[SevenNet-0 (machine-learned potential)] Fe3Ir4Ga in P4/mmm (remark: doubtful: it relaxed to a cell whose proportions differ from the given one's by over 8%): ΔE_f = -0.1 eV per atom